Simulation summary

[MACE-MPA-0 (machine-learned potential)] VMnP (space group P4/nmm), +3% biaxial strain in the (110) plane: energy relative to the unstrained structure = 27.16 meV atom⁻¹, mean in-plane normal stress in the tension-positive convention = 11.51 GPa
[GFN1-xTB (tight binding)] TiO2 (space group P6_222), +3% shear strain between [1-100] and [11-20]: energy relative to the unstrained structure = 0.914 meV atom⁻¹, shear stress component = 0.575 GPa